First-principles data

| crystal | space group | functional | remark | formation energy per atom [eV per atom] |
|---|---|---|---|---|
| GaBAl6N4As4 | No. 1 | rMS-RPBEl | doubtful: it includes the strain energy of another functional's geometry | -0.46 |
| ZnRbP | No. 194 | PET-OMat-S (machine-learned potential) | - | -0.43 |